Formula, Space group, Functional, G [GPa], Elastic modulus (E) [GPa]
ScZrTcRu, F-43m, GGA-PBEsol, 62, 167
Ba2LuSbO6, Fm-3m, r²SCAN, 94, 234
Fe7Pt, Im-3m, r²SCAN, 83, 218
ScHf6N, C2/c, r²SCAN, 72, 179
orthorhombic Al2 B2 Fe3, "Cmmm, #65", r²SCAN, 123, 299
Ag3Pb2Cl7, Cmc21, r²SCAN+rVV10, 8, 22
triclinic stannous hydroxychloride (Sn(OH)Cl), "P-1, #2", r²SCAN+rVV10, 7, 16
cubic Ru1 Tc3, "Pm-3m, #221", r²SCAN, 166, 425